Simulation summary

At the r2SCAN, with independent particles level, BaAg2Sn2 (space group I4/mmm) shows a 365 nm k value of the film of 2.33 and a refractive index n of the film at 365 nm of 2.26.
According to r2SCAN+U with the gap of HSE06, with independent particles, ScMoO4 (space group Pbcn, #60) has a 365 nm k value of the film of 0.07 and a refractive index n of the film at 365 nm of 2.76.
At the r2SCAN, with independent particles level, CaGdO2 (space group R-3m) shows a 365 nm k value of the film of 0.30 and a refractive index n of the film at 365 nm of 1.01.
According to r2SCAN, with independent particles, cubic Laves phase YRh2 has a 365 nm k value of the film of 3.07 and a refractive index n of the film at 365 nm of 1.89.
According to r2SCAN, with independent particles, Ru2Ir (space group Cmcm, #63) has a 365 nm k value of the film of 4.99 and a refractive index n of the film at 365 nm of 2.81.
According to r2SCAN with the gap of HSE06, with independent particles, MgAl2GeN4 (space group I-42m, #121) has a 365 nm k value of the film of 0.00 and a refractive index n of the film at 365 nm of 2.19.
At the r2SCAN, with independent particles level, FeIr7 (space group Fm-3m) shows a 365 nm k value of the film of 3.89 and a refractive index n of the film at 365 nm of 1.86.
At the r2SCAN with the gap of HSE06, with independent particles level, kagome-staircase nickel orthovanadate shows a 365 nm k value of the film of 0.00 and a refractive index n of the film at 365 nm of 2.63.
At the r2SCAN, with independent particles level, Ho5PS4 (space group I4/m, #87) shows a 365 nm k value of the film of 0.63 and a refractive index n of the film at 365 nm of 2.02.
According to r2SCAN+rVV10 with the gap of HSE06, with independent particles, icosahedral boron arsenide (B6As) has a 365 nm k value of the film of 0.00 and a refractive index n of the film at 365 nm of 2.99.
According to r2SCAN with the gap of HSE06, with independent particles, Sr3Bi2Nb3O14 (space group P-1, #2) has a 365 nm k value of the film of 0.15 and a refractive index n of the film at 365 nm of 2.12.
At the r2SCAN, with independent particles level, Dy5Sb2 (space group Cmcm, #63) shows a 365 nm k value of the film of 2.02 and a refractive index n of the film at 365 nm of 2.59.
According to r2SCAN with the gap of HSE06, with independent particles, Al5Sb3Te3 (space group Pmm2, #25) has a 365 nm k value of the film of 1.03 and a refractive index n of the film at 365 nm of 4.09.
According to r2SCAN, with independent particles, La2Pt3P (space group Fmmm, #69) has a 365 nm k value of the film of 2.34 and a refractive index n of the film at 365 nm of 2.52.
At the r2SCAN+rVV10, with independent particles level, Zr6Mn7 (space group C2/m, #12) shows a 365 nm k value of the film of 2.74 and a refractive index n of the film at 365 nm of 2.33.
According to r2SCAN with the gap of HSE06, with independent particles, TiNb3O6 (space group R-3) has a 365 nm k value of the film of 1.35 and a refractive index n of the film at 365 nm of 3.00.